When Ga₂AlNP₂ in Imm2, No. 44 (-3% biaxial strain in the (001) plane) is calculated with PBEsol, the energy relative to the unstrained structure is 16.76 meV per atom and the ⟨σ_∥⟩ (tension positive) is -5.377 GPa.
We ran r2SCAN on MgZrAuPd in F-43m, No. 216 and found that its lowest zone-center optical phonon frequency (negative if imaginary) is 64.14 cm-1.